DFT results

crystal & system & functional & remark & magnitude of the largest atomic moment opposing the main one, in its PAW sphere [Bohr magnetons] & largest on-site moment in the PAW sphere, magnitude [Bohr magnetons] \\
\hline
one NO molecule on free-standing graphene with a hexagonal pore made by removing one C6 ring & dissociated, chemisorbed & rev-vdW-DF2 on r2SCAN+rVV10 geometries & one such state, which may not be the lowest; the spin state depends on the k-mesh & 0.50 & 0.50 \\
one Se atom on free-standing monolayer h-BN with a four-atom hole (one N and its three neighbours) & where the atom lands & r2SCAN+rVV10 & bonds of the sheet break open & 0.54 & 0.55 \\